Simulation summary

ωB97M-V//r2SCAN+rVV10 predicts that CO2(ads) on a-SiO2, Si-CH3 site density 4.1 /nm² (molecularly adsorbed at 0.69 per nm²) (remark: not checked against measurements; one small patch, and a learned potential made the glass; at best metastable, as a reacted form is lower in r2SCAN+rVV10) has an adsorption energy (negative if bound) of -0.34 eV.

r2SCAN+rVV10 gives one H2 molecule in Si40O70 model of amorphous SiOₓ with x = 1.75 (deepest energy well in a single cell, centered 3.04 Å from the closest atom of the undisturbed matrix, with a closest contact of 2.78 Å between H and O) (remark: not checked against measurements; the glass is a bond-switching model) a solution energy (from the free gas, negative if bound) of -0.13 eV and a zero-point correction to the solution energy of 0.05 eV.

binary-encounter-Bethe (BEB) theory on Hartree-Fock orbitals with an ωB97M-V threshold gives gaseous AuI2 (name: gold diiodide) (remark: not checked against measurements; Hartree-Fock's electronic state may differ from DFT's) a total electron-impact ionization cross section at 70 eV of 14.9 Å², a total electron-impact ionization cross section at 100 eV of 14.0 Å², a total electron-impact ionization cross section at 200 eV of 10.7 Å², a total electron-impact ionization cross section at 500 eV of 6.17 Å² and a total electron-impact ionization cross section at 1000 eV of 3.71 Å².

DFT-HSE06 gives the vacancy-Sn pair (V_O–Sn_Ga) in indium gallium zinc oxide (InGaZnO4) in P2/m (ordered-cation model, ground-state structure for each q) (remark: not checked against measurements) a change in formation energy at a hydrostatic volume change of -1.5% (charge +1, Fermi level at the valence band top) of 71 meV, a change in formation energy at a hydrostatic volume change of +1.5% (charge +1, Fermi level at the valence band top) of -78 meV, a change in formation energy at -2% biaxial strain in the (001) plane (charge +1, Fermi level at the valence band top) of -253 meV, a change in formation energy at +2% biaxial strain in the (001) plane (charge +1, Fermi level at the valence band top) of 203 meV, a change in formation energy at -1% strain under uniaxial stress along [100] (charge +1, Fermi level at the valence band top) of -35 meV and a change in formation energy at +1% strain under uniaxial stress along [100] (charge +1, Fermi level at the valence band top) of 32 meV.